{"compound": "GaN(0001) (0.75 ML NH2 and 0.25 ML NH3 filling the Ga top sites) + 5.7 HCl adsorbed per nm²", "system": "simulation cell with a 1.05 nm² cross-section parallel to the surface", "method": "r2SCAN+rVV10", "remark": "a rebuilt layer, which a real surface needn't reach; from a provisional projection; the polar slab has an unscreened field", "average H–N ICOHP of added H bonded to 1 N [eV]": -9.32, "mean H-N bond order (ICOBI) for added H bonded to 1 N": 0.83}